We ran DFT-PBEsol on the monoclinic Ag$_7$In$_3$(1 0 0) surface [C2/m, no. 12] (film thickness 7.3 Å) and found that its γ$_{surf}$ is 0.95 J/m².

We ran DFT-PBEsol on Ni$_{Co}$ in tetragonal CoGaTi$_2$ [P4/mmm, no. 123] (1 of 8 replaced) and found that its average DOS within approximately ±0.4 eV of the Fermi level is 1.024 states/eV per atom.

We ran DFT-PBEsol on As$_{Sn}$ in tetragonal In$_2$SSn [I$\bar{4}$2d, no. 122] (1 of 8 replaced) and found that its calculated ε(lowest unoccupied) − ε(highest occupied) is 0.000 eV.

We ran DFT-r2SCAN on the (10-10) surface of Mg5Cu [P-62m] (18.4 Å film) and found that its calculated electronic band gap is 0.00 eV.

When the monoclinic S$_5$TeZn$_6$(1 0 0) surface [C2, no. 5] (film thickness 11.6 Å) is calculated with DFT-PBEsol, the E$_{vac}$ − E$_{CBM}$ is 3.76 eV.

When hexagonal AuGe$_2$In$_3$Sr$_3$ [P$\bar{6}$2m, no. 189] is calculated with DFT-HSE06 (remark: doubtful: it includes the strain energy of another functional's geometry), the E$_{form}$ is -0.59 eV/atom.

When Tl$_{Ga}$ (4-fold site) in orthorhombic Ga$_3$Ni$_4$SnSr$_2$ [C222, no. 21] (1 of 9 replaced) is calculated with DFT-r2SCAN, the average DOS within approximately ±0.4 eV of the Fermi level is 0.566 states/eV per atom.

When hexagonal Ni$_5$Si [P$\bar{6}$2m, no. 189] is calculated with DFT-r2SCAN, the average DOS within approximately ±0.2 eV of the Fermi level is 1.202 states/eV per atom.

We ran DFT (LDA) on the tetragonal AsAuSr(1 1 0) surface [I4$_1$md, no. 109] (film thickness 7.7 Å) and found that its E$_{vac}$ − E$_{CBM}$ is 3.78 eV.

We ran r2SCAN+SOC on Pb$_{Bi}$ (site 2 of 3) in tetragonal Bi$_4$La$_2$Rh [P$\bar{4}$m2, no. 115] (1 of 16 replaced) (remark: doubtful: it includes the strain energy of another functional's geometry) and found that its substitutional energy is 0.25 eV.

When Pd$_{Sc}^{×}$ (next to 8 Pd and 6 Sc) in tetragonal IrPd$_3$Sc$_4$ [P4/mmm, no. 123] (32 atoms per supercell, pure elements as reference) is calculated with DFT-r2SCAN, the defect formation energy is 0.63 eV.

We ran DFT-r2SCAN on monoclinic As$_2$Ba$_4$BiSbZn$_2$ [Pm, no. 6] and found that its orientationally averaged effective hole mass (harmonic average) is 0.171 m_0 and its alloy formation enthalpy from the P21/m parent compounds Ba$_2$ZnAsSb and Ba$_2$ZnAsBi is 0.765 meV atom⁻¹.

When Ti$_{Mo}$ (8-fold site) in trigonal Mo$_3$Ta$_4$W$_2$ [P$\bar{3}$m1, no. 164] (1 of 12 replaced) is calculated with DFT-HSE06, the average DOS within approximately ±0.4 eV of the Fermi level is 0.560 states/eV per atom.

When hexagonal Al$_3$Co$_2$Hf$_3$Rh [P$\bar{6}$2m, no. 189] is calculated with HSE12s, the calculated electronic band gap is 0.00 eV.

When tetragonal CoHfSi$_2$Zr [I$\bar{4}$m2, no. 119] is calculated with DFT-HSE06, the average DOS within approximately ±0.4 eV of the Fermi level is 0.404 states/eV per atom, the spin polarization near E$_F$ is 28.22 % and the maximum local spin moment is 1.879 μ_B.

When monoclinic Al$_4$As$_2$GaInP$_4$ [Cm, no. 8] is calculated with DFT-HSE06, the E$_{form}$ is -0.59 eV/atom.

We ran DFT-r2SCAN on the cubic MnRh$_2$Zr(1 1 0) surface [Fm$\bar{3}$m, no. 225] (film thickness 8.9 Å) and found that its net magnetic moment μ is 1.09 Bohr magnetons per atom.

When the monoclinic Cd$_2$PbSe$_4$Zn(0 1 0) surface [Cm, no. 8] (film thickness 6.4 Å) is calculated with DFT-HSE06, the ⟨d$_{NN}$⟩ is 2.533 Å, the film thickness t from the outermost nuclear positions is 4.990 Å and the smallest interatomic separation is 2.368 Å.

When triclinic AgBr$_3$Cl$_3$KRe [P1, no. 1] is calculated with DFT-PBEsol, the effective mass of electrons is 1.38 m_0.

We ran rVV10 on a 2D sheet of rhombohedral At$_2$FLa [R3m, no. 160] (3L) (remark: doubtful: the result may have an error that comes from the set-up or the analysis) and found that its E$_{vac}$ − E$_{CBM}$ is 3.82 eV.

When monoclinic Ca$_2$GaPd$_6$ [C2/m, no. 12] is calculated with DFT-PBEsol, the average DOS within approximately ±0.4 eV of the Fermi level is 0.420 states/eV per atom.

When orthorhombic Mg$_3$SeTe$_2$ [Immm, no. 71] is calculated with PET-OMat-S (machine-learned potential), the G$_{VRH}$ is 33.38 GPa, the Young's modulus (Voigt–Reuss–Hill average) is 81.71 GPa, the alloy formation enthalpy from the Fm$\bar{3}$m parent compounds MgSe and MgTe is 22.14 meV atom⁻¹, the Poisson's ratio (Hill) is 0.224, the polycrystalline longitudinal sound velocity is 4.540 km s⁻¹ and the transverse acoustic velocity v$_T$ in polycrystalline form is 2.708 km s⁻¹.

When tetragonal Hg$_4$Pt$_4$Zr [I4/mmm, no. 139] is calculated with MACE-MPA-0 (machine-learned potential), the atomic volume is 18.4 A^3/atom.

When Ba substituting for Nb in NbS [P3m1] (1 in 18) is calculated with r2SCAN+SOC, the average DOS within approximately ±0.4 eV of the Fermi level is 0.609 states/eV per atom.